Compound & Space group & Case & Theory & Remark & Surface energy per unit area [J/m²] \\
\hline
TaNbC2 & P-6m2 & (11-20) surface, 3.7 Å film & MACE-MPA-0 (machine-learned potential) & - & 2.32 \\
LaRu2Si2 & I4/mmm & (101) surface, 3.9 Å film & GGA-PBE & - & 1.87 \\
LaY & R3m & (11-20) facet, 5.5 Å thick film & GGA-PBE & - & 0.92 \\
BaZn$_2$Ga$_2$ & P4/nmm & (100) facet, 9.0 Å thick film & PET-OMat-S (machine-learned potential) & - & 0.62 \\
thortveitite-type yttrium pyrosilicate & - & (110) facet, 16.1 Å thick film & DFT-LDA & doubtful: it includes the strain energy of another functional's geometry & 1.37 \\
GeSiN2O & Cc & (010) surface, 5.6 Å film & GGA-PBEsol & - & 1.90 \\
cubic indium nitride & - & (110) facet, 7.1 Å thick film & r²SCAN & doubtful: it includes the strain energy of another functional's geometry & 1.53 \\
IrPtSi$_2$ & Pmn2$_1$ & (100) facet, 5.3 Å thick film & rev-vdW-DF2 & - & 2.19 \\
TlGaTe$_2$ (thallium gallium telluride) & I4/mcm & (101) facet, 7.9 Å thick film & GGA-PBEsol & - & 0.38 \\
Ga$_2$PAs & R3m & (11-20) facet, 5.8 Å thick film & GGA-PBE & doubtful: it includes the strain energy of another functional's geometry & 0.68 \\
tetragonal rutile vanadium dioxide & - & (100) facet, 9.1 Å thick film & DFT-LDA & - & 1.01 \\
galena (lead(II) sulfide) & Fm-3m & (110) facet, 10.6 Å thick film & LAK & doubtful: it includes the strain energy of another functional's geometry & 0.53 \\